1. Rb3SrIO6 in C2/m, monoclinic: r2SCAN density 4.46 g/cm^3, E_coh per atom 3.60 eV atom⁻¹
2. CaCuN in P42/mmc: r2SCAN density 4.30 g/cm^3, formation energy with respect to competing phases -62 meV/atom, E_coh per atom 4.25 eV atom⁻¹
3. Rh2O3 (rhodium sesquioxide) in Pbcn, orthorhombic: r2SCAN density 8.31 g/cm^3, formation energy with respect to competing phases -33 meV/atom, E_coh per atom 4.77 eV atom⁻¹ [measured: density = 8.36 g/cm³ (II, orthorhombic Pbna, 298 K, X-ray density)]
4. Ni4Cu2Be3Si3 in P63/mmc, hexagonal: r2SCAN density 6.10 g/cm^3, formation energy with respect to competing phases 107 meV/atom, E_coh per atom 4.60 eV atom⁻¹, DOS at the Fermi level 0.26 per eV per atom
5. Zr19N20 in R-3m, rhombohedral: r2SCAN density 7.05 g/cm^3, formation energy with respect to competing phases 58 meV/atom, E_coh per atom 7.10 eV atom⁻¹, DOS at the Fermi level 0.18 per eV per atom
6. defect chalcopyrite cadmium indium telluride: r2SCAN+rVV10 density 5.73 g/cm^3, formation energy with respect to competing phases -18 meV/atom, E_coh per atom 2.85 eV atom⁻¹ [measured: density = 5.9 g/cm³ (defect chalcopyrite)]
7. RhTi23O48 in Cm: r2SCAN+U density 3.79 g/cm^3, formation energy with respect to competing phases 26 meV/atom
8. Y6N7 in Cm, monoclinic: r2SCAN density 5.63 g/cm^3, E_coh per atom 6.16 eV atom⁻¹, DOS at the Fermi level 0.152 per eV per atom
9. Ti3Au2C2 in R-3m: r2SCAN density 9.91 g/cm^3, formation energy with respect to competing phases -2 meV/atom, E_coh per atom 5.93 eV atom⁻¹, DOS at the Fermi level 0.51 per eV per atom
10. Y3CuO6 in P-1: r2SCAN density 5.50 g/cm^3, formation energy with respect to competing phases 20 meV/atom, E_coh per atom 6.40 eV atom⁻¹
11. Zr3O3N2 in C2/c: r2SCAN density 5.73 g/cm^3, formation energy with respect to competing phases 140 meV/atom, E_coh per atom 7.16 eV atom⁻¹
12. Ni16Ag6As7 in Fm-3m, cubic: r2SCAN density 9.44 g/cm^3, formation energy with respect to competing phases 35 meV/atom, E_coh per atom 4.00 eV atom⁻¹, DOS at the Fermi level 0.56 per eV per atom
13. OsC2O2I2 in Fdd2, orthorhombic: r2SCAN+rVV10 density 5.36 g/cm^3, formation energy with respect to competing phases 37 meV/atom, E_coh per atom 5.18 eV atom⁻¹
14. Cu17Au5Bi2 in I4/mmm, tetragonal: r2SCAN density 11.62 g/cm^3, formation energy with respect to competing phases 38 meV/atom, E_coh per atom 3.66 eV atom⁻¹, DOS at the Fermi level 0.33 per eV per atom
15. Lu3Ru2Ge3 in Cmcm, orthorhombic: r2SCAN density 10.36 g/cm^3, formation energy with respect to competing phases -4 meV/atom, E_coh per atom 5.48 eV atom⁻¹, DOS at the Fermi level 0.33 per eV per atom
16. K2MgTe2 in P-4m2, tetragonal: r2SCAN+rVV10 density 3.40 g/cm^3, E_coh per atom 2.88 eV atom⁻¹
17. pyrochlore Tl2Ge2O7: r2SCAN density 9.07 g/cm^3, formation energy with respect to competing phases -5 meV/atom, E_coh per atom 4.24 eV atom⁻¹
18. ZnBeO2 in Pmc21: r2SCAN density 4.85 g/cm^3, formation energy with respect to competing phases 59 meV/atom, E_coh per atom 4.96 eV atom⁻¹
19. NaScTi6N8 in Fm-3m, cubic: r2SCAN density 4.95 g/cm^3, formation energy with respect to competing phases 84 meV/atom, E_coh per atom 6.19 eV atom⁻¹, DOS at the Fermi level 0.32 per eV per atom
20. Hf4TiTe4 in I4/m, tetragonal: r2SCAN density 9.86 g/cm^3, E_coh per atom 5.08 eV atom⁻¹, DOS at the Fermi level 0.539 per eV per atom
21. monoclinic copper niobate in P21/c, monoclinic: r2SCAN density 5.58 g/cm^3, formation energy with respect to competing phases 2 meV/atom, E_coh per atom 6.17 eV atom⁻¹ [measured: CuNb2O6 (phase not stated): density = 5.6 g/cm³]
22. Ba35ZnO36 in P3m1: r2SCAN0 density 6.21 g/cm^3, formation energy with respect to competing phases 42 meV/atom
23. Nb2In2C in P63/mmc, hexagonal: r2SCAN+rVV10 density 8.07 g/cm^3, E_coh per atom 5.75 eV atom⁻¹, DOS at the Fermi level 0.422 per eV per atom
24. SnIrTe in P21/c, monoclinic: r2SCAN+rVV10 density 10.82 g/cm^3, formation energy with respect to competing phases 12 meV/atom, E_coh per atom 4.92 eV atom⁻¹
25. ZnAlPS in Pmc21, orthorhombic: r2SCAN density 3.21 g/cm^3, formation energy with respect to competing phases 11 meV/atom, E_coh per atom 3.71 eV atom⁻¹
26. Ta6Au7C4 in R-3m, rhombohedral: r2SCAN density 16.49 g/cm^3, formation energy with respect to competing phases 18 meV/atom, E_coh per atom 6.41 eV atom⁻¹, DOS at the Fermi level 0.45 per eV per atom
27. Zr3Sb in P42/n, tetragonal: r2SCAN density 7.08 g/cm^3, formation energy with respect to competing phases 13 meV/atom, E_coh per atom 5.47 eV atom⁻¹, DOS at the Fermi level 0.65 per eV per atom
28. Na3In2V3O12 in Ia-3d, cubic: r2SCAN density 4.21 g/cm^3, formation energy with respect to competing phases -25 meV/atom, E_coh per atom 5.17 eV atom⁻¹
29. CaY2ScAl3HfO12 in Ibca, orthorhombic: r2SCAN density 4.99 g/cm^3, formation energy with respect to competing phases 0 meV/atom, E_coh per atom 6.92 eV atom⁻¹
30. ceria (cerium dioxide) in Fm-3m, cubic: r2SCAN density 7.11 g/cm^3, E_coh per atom 6.94 eV atom⁻¹ [measured: density = 7.3 g/cm³ (given as specific gravity)]
31. Ba25TiF54 in P1, triclinic: r2SCAN density 4.68 g/cm^3, formation energy with respect to competing phases 39 meV/atom, E_coh per atom 5.41 eV atom⁻¹
32. ThCr2Si2-type SrRh2As2: r2SCAN density 7.39 g/cm^3, formation energy with respect to competing phases -17 meV/atom, E_coh per atom 4.57 eV atom⁻¹, DOS at the Fermi level 0.63 per eV per atom